DFT results

| Formula | Space group | Case | Functional | Remark | Result |
|---|---|---|---|---|---|
| elemental silicon | - | C interstitial defect adjacent to substitutional B, charge +1, atom: C with 1 B at 1.42 Å and 3 Si at 2.04 to 2.05 Å, part of the defect | r²SCAN ΔSCF | such values missed their lab check; one k-point can split like atoms by about 0.3 eV | C 1s core-level binding energy shift relative to substitutional C on the Si site in charge state 0 0.23 eV; initial-state term of ΔEB(C 1s) (reference: C on the Si site, defect charge 0) -0.08 eV; final-state contribution to the C 1s core-level shift relative to C on the Si site in charge state 0 0.31 eV |
| a-InGaZnO4 (cooling rate 3 K/ps) | - | In atom (with a share of the trapped electrons; neighbours O at 2.22, 2.28, 2.29 and 2.44 Å; nearest metal Zn at 2.57 Å; 2.66 Å from the defect) at interstitial H (charge -1; as a hydroxyl; nearest metals Ga at 2.4 Å, In at 2.4 Å, Zn at 2.4 Å, In at 2.7 Å and Ga at 3.4 Å) | r2SCAN | not checked against measurements; a learned potential made the glass; metals trap two of the electrons, and in HSE06 such forms are almost never as stable as charge +1; includes a lasting rearrangement of the glass; without the cell's charged background, about 0.2 eV higher per unit of positive charge; with the core hole its sign may differ | initial-state contribution to the In 1s binding energy shift from the average over In atoms in the defect-free film 0.46 eV; In 1s binding energy shift in the initial-state approximation, relative to the same atom without the defect -0.04 eV |
| CH3C(CH2)(CH3)N* → CH3C(CH)(CH3)N* + H* on the Si-terminated (10-11) surface of hexagonal MoSi2 | - | - | optB88-vdW//rev-vdW-DF2 | not checked against measurements | reaction energy E_rxn, non-interacting separate adsorbates -0.23 eV |
| gaseous PbMe4 | - | name: tetramethyllead | ωB97M-V//ωB97X-D3(BJ) | not checked against measurements; the ion is at best metastable | AEA -0.40 eV; anion VDE 1.00 eV |
| gas-phase reaction SnCl3(NC4H8) → SnCl3 + NC4H8 | - | NC4H8: pyrrolidino | ωB97M(2)//PBE0-D3(BJ) | not checked against measurements | enthalpy of bond dissociation at 298 K 253.7 kJ mol⁻¹ |
| substrate-free ZrO2 film 8 cation layers thick, cut parallel to the (110) plane of the tetragonal P42/nmc crystal | - | indexed on a 3.6 × 3.6 × 5.2 Å cell, bare | r²SCAN+rVV10 | this method missed its lab check; it may have no barrier to the lower form; only metastable | bulk-referenced out-of-plane strain between cation planes 1 and 2 (labeled from the surface, two-face average) 2.9 %; bulk-referenced out-of-plane strain between cation planes 2 and 3 (labeled from the surface, two-face average) 1.4 %; bulk-referenced out-of-plane strain between cation planes 3 and 4 (labeled from the surface, two-face average) 0.6 %; bulk-referenced out-of-plane strain between cation planes 4 and 5 (labeled from the surface, two-face average) 0.4 % |
| OH adlayer on Al-terminated RuAl(100) | - | 1.07 nm² cell | rev-vdW-DF2 | not checked against measurements; the surface itself rearranges | adsorbate formation energy averaged over the layer, 9.3 nm⁻², with chemical potentials set by H2O(g) and H2(g) -1.40 eV; adsorbate formation energy averaged over the layer, 11.2 nm⁻², with chemical potentials set by H2O(g) and H2(g) -1.37 eV; adsorbate formation energy averaged over the layer, 13.0 nm⁻², with chemical potentials set by H2O(g) and H2(g) -1.25 eV; adsorbate formation energy averaged over the layer, 19.5 nm⁻², with chemical potentials set by H2O(g) and H2(g) -0.85 eV |
| polar o-ZrO2 with 12.5% of the cations replaced by Ce | - | (111) film at -2% biaxial strain, one quasi-random Zr28Ce4O64 cell | r²SCAN+rVV10 | - | mass per unit volume 6.286 g/cm3; ω_eff of the polar phonons 292 cm⁻¹ |
| Ga-Zn-O in the amorphous phase (Ga:Zn at. ratio 2:1) | - | Zn atom (bonded to 5 O at 1.99 to 2.16 Å), defect-free, quenched sample 1 | LAK on r²SCAN geometries | such values missed their lab check; a learned potential made the glass | ⁶⁷Zn quadrupole coupling C_Q (eQV_zz/h) 18.1 MHz |
| LaF3(0001) | - | top La atom (originally bonded to 9 F) carrying 2 acac (the surface has 2 F fewer), 1.33 nm² cell | r²SCAN+rVV10 | a state may be metastable | Bader net atomic charge (NAC) of La 2.38 e; Q_Bader(ligands, total) -1.48 e; outward displacement of the La atom 0.14 Å; d_min(La–surface) 2.39 Å; number of surface bonds retained by the La atom 7 |
| otherwise H-covered GaN(0001) | - | reaction Ga(CH3)3(g) + NH2* → NH(Ga(CH3)2)* + CH4(g) (exchange with a surface group; the two bonds swap partners) at a surface Ga atom, H on three top atoms in four, a neighbouring Ga bears H, 1.05 nm² cell | rev-vdW-DF2//r²SCAN+rVV10 | not checked against measurements; other bonds change too; the surface rearranged as it relaxed | energy of the separated products relative to the separated reactants -0.77 eV; energy of the adsorbed products relative to the separated reactants, before desorption -0.90 eV; energy of desorption of the gaseous product 0.12 eV |
| Co/Ti(0001) (single adatom) | - | - | PBEsol | the program warned about an electronic state; functionals disagree on its spin | shortest distance to an Ti atom at the transition state of the lowest-barrier hop 2.17 Å; height above the topmost atom of the clean surface at the saddle point of the lowest-barrier hop 1.53 Å; magnitude of the Hirshfeld atomic spin population N↑ − N↓ of the adatom at the easiest hop's saddle point 0.04 μ_B |
| gas-phase dissociative electron attachment e⁻ + HfCp(NMe2)3 → Hf(NMe2)3 + Cp⁻ | - | - | ωB97M-V//ωB97X-D3(BJ) | not checked against measurements | 0 K thermochemical threshold energy 2.68 eV |
| metallic rhodium | Fm-3m | bound vacancy–oxygen pair, O next to 3 Rh, including the vacancy's formation, O taken from H2O with release of H2 | r2SCAN | not checked against measurements | solution energy without ZPE correction 3.80 eV; zero-point-corrected energy of solution ΔE_sol 3.58 eV |
| gas-phase reaction BH2(SMe) → BH2 + SMe | - | - | a collision-limit estimate on r²SCAN-D4//PBE0-D3(BJ) | not checked against measurements | log10 of the upper-bound first-order rate constant (s⁻¹) in the high-pressure limit at 200 °C -31.8; log10 of the upper-bound first-order rate constant (s⁻¹) in the high-pressure limit at 300 °C -23.1; log10 of the upper-bound first-order rate constant (s⁻¹) in the high-pressure limit at 400 °C -16.9 |
| atomic carbon adsorbed as a layer on Si-terminated tetragonal WSi2(112) | - | 1.24 nm² cell | rev-vdW-DF2 | not checked against measurements | adsorbate formation energy averaged over the layer, 0.8 nm⁻², with chemical potentials set by CH4(g) and H2(g) 2.14 eV |
| clean (100) surface of TiN | - | WF6 adsorbed on a full inhibitor layer of bis(dimethylamino)dimethylsilane (bound by SiMe2(NMe2)2 → SiC4H12N* + C2H6N*; 1.1 per nm²), less one molecule per cell,, 1.78 nm² cell | optB88-vdW//r²SCAN+rVV10 | not checked against measurements; its electronic state is in doubt | ΔE_ads for the molecularly adsorbed state (negative = stable) -3.53 eV |
| gaseous ZnBr2 | - | 10 Pa in 100 Pa of N2 | unimolecular rate theory on CCSD(T)//PBE0-D3(BJ) | the same calculation in ωB97M-V missed its lab check on main-group rates | log k upper limit (base 10, k in s⁻¹) for total one-step unimolecular decomposition at 100 °C -41.4; log k upper limit (base 10, k in s⁻¹) for total one-step unimolecular decomposition at 200 °C -30.4; log k upper limit (base 10, k in s⁻¹) for total one-step unimolecular decomposition at 300 °C -23.3; log k upper limit (base 10, k in s⁻¹) for total one-step unimolecular decomposition at 400 °C -18.3 |
| clean (110) surface of tungsten | - | N atom (in C2H6N; bonded to 2 C, and to 2 W of the surface) of the adsorbed product of the step SiMe3(NMe2) → SiMe3* + NMe2*, coverage 0.88 per nm² | r²SCAN ΔSCF on r²SCAN+rVV10 geometries | not checked against measurements; the product may have lower forms | shift in nitrogen 1s binding energy, after adding the work function of the surface without adsorbate, from that of N bonded to 2 C and one Si in N,N-dimethyltrimethylsilylamine vapour -0.20 eV; initial-state N 1s binding-energy shift vs. N bound to 2 C and Si in gas-phase (dimethylamino)trimethylsilane, after adding the adsorbate-free substrate's work function 2.72 eV; final-state term of ΔEB(N 1s) relative to N bonded to 2 C and Si in gaseous (CH3)3SiN(CH3)2 (adsorbate-free work function φ added to the surface EB) -2.92 eV |
| monoclinic gallia | - | W substitutional on Ga, on the Ga site with 6 O neighbours at a mean 2.00 Å, net spin 1 μB at charge +2 and 2 μB at charge +1 | r2SCAN | the host also self-traps holes; such values missed their lab check | 0 K emission peak width (FWHM) for capture of a VBM hole by the +1 charge state 0.53 eV |
| dehydrogenation of N2H4* to NH2NH* by adsorbed N,N'-dimethylacetamidinate to form the adsorbed amidine on Cu(111) | - | HMe-amd: N,N'-dimethylacetamidine, Me-amd: N,N'-dimethylacetamidinate | r²SCAN+rVV10//rev-vdW-DF2 | the same calculation in rev-vdW-DF2 missed its lab check | activation energy relative to the separately adsorbed reactants 0.45 eV |
| one excess H2O in molecular or dissociated (2 OH) form in a-InGaZnO (In/Ga/Zn = 2/1/1) | - | charge 0, as two hydroxyls, with O bonded to Zn at 2.07 Å, In at 2.16 Å, In at 2.55 Å, and O bonded to Zn at 1.99 Å, In at 2.10 Å | r2SCAN | a learned potential made the glass | harmonic frequency of the defect's highest localized mode with the host clamped 3772 cm⁻¹; average Bader charge of those O atoms -1.25 e |
| the gas-phase reaction GaEt3(OMe2) → GaEt3 + Me2O | - | - | PBE0-D3(BJ) | this method missed its lab check | enthalpy of bond dissociation at 298 K 46.1 kJ mol⁻¹; reaction entropy change at 298 K, 1 bar 151 J/(mol K) |
| reaction HfCl3(OAc)(g) + e⁻ → HfCl2(OAc)(g) + Cl⁻(g) | - | - | ωB97M-V//ωB97X-D3(BJ) | not checked against measurements | 0 K thermochemical threshold energy 1.62 eV |
| originally adsorbate-free (101) facet of anatase TiO2 after an uptake of 2.6 HCl per nm² | - | 1.16 nm² cell | r²SCAN+rVV10 | - | number of back bonds broken in the simulation cell 0.0 |
| trisilicon tetranitride | P6_3/m | β-Si3N4-type structure, in tension along [2-1-10], other stresses relaxed | r2SCAN | - | minimum Si–N distance at maximum stress among atoms that are neighbors in the unstrained crystal 1.7 Å; longest Si-N distance at maximum stress among pairs that are neighbours in the undeformed lattice 2.05 Å |
| amorphous indium gallium zinc oxide with an atomic ratio of In:Ga:Zn = 5:1:3 | - | O atom (bonded to 1 In and 3 Zn; 3.67 Å from the defect) at an O vacancy (charge 0; the missing O was bonded to 2 In, 1 Ga and 1 Zn; nearest metals Ga at 1.8 Å, In at 2.1 Å, In at 2.1 Å, Zn at 2.5 Å and Ga at 3.5 Å) | r2SCAN | such values missed their lab check; a learned potential made the glass | oxygen-17 quadrupolar coupling C_Q 3.15 MHz; quadrupole asymmetry parameter η 0.85 |
| gaseous IrCp(cod) | - | name: (1,5-cyclooctadiene)(cyclopentadienyl)iridium | r²SCAN-D4//ωB97X-D3(BJ) | not checked against measurements; the ion is at best metastable | AEA -0.50 eV; anion VDE 0.37 eV |
| amorphous Ni2Si | - | melt-quenched | PBEsol | a learned potential made the glass | gravimetric density 7.35 g/cm3; volume change from the Pnma crystal with as many atoms (uncertain by 0.5 points or more) 3.5 % |
| amorphous indium gallium zinc oxide with an atomic ratio of In:Ga:Zn = 5:1:6 | - | O atom (neighbours Zn at 2.00 Å (which has 4 O), In at 2.10 Å (5 O), In at 2.11 Å (6 O), Zn at 2.13 Å (4 O); 2.59 Å from the defect) at an O vacancy (charge 0; the missing O was bonded to 2 In and 2 Zn; nearest metals In at 1.4 Å, Zn at 2.2 Å, Zn at 2.6 Å, Zn at 2.6 Å and In at 2.7 Å) | r2SCAN | not checked against measurements; a learned potential made the glass; with the core hole its sign may differ | initial-state contribution to the O 1s binding energy shift from the average over O atoms in the defect-free film 0.36 eV; O 1s binding energy shift in the initial-state approximation, relative to the same atom without the defect 0.32 eV |
| methyl-functionalized amorphous SiO2 (model of SiOCH) with 2.8 Si-CH3/nm² and 1.4 OH/nm² | - | reaction [CH3O3S]* + Ru(EtCp)2 → EtCp* + [CH3O3S]Ru(EtCp) (Ru(EtCp)2 = bis(ethylcyclopentadienyl)ruthenium) at a full inhibitor layer of methanesulfonic acid (bound by MeSO3H + OH* → CH3SO3* + H2O; 0.7 per nm²), 1.45 nm² cell, gas at 10 Pa | transition-state theory on rev-vdW-DF2//r²SCAN+rVV10 | not checked against measurements; a higher saddle may lie on the way; from a constrained structure, not a true saddle; one patch of a glass that a learned potential made; the slab may have a lower form; with estimated vibrations | log10 of the rate constant from the adsorbed state in s⁻¹ at 250 °C -24.2 |
| gaseous C2H⁺ | - | triplet, cation of: ethynyl radical | ωB97X-D3(BJ) | - | charge from Hirshfeld population analysis on the C atom with no H attached 0.46 e; Hirshfeld charge of the CH group 0.54 e; net Hirshfeld spin on the carbon centre with no bonded hydrogen neighbours 1.51; spin population (Hirshfeld) of the CH moiety 0.49 |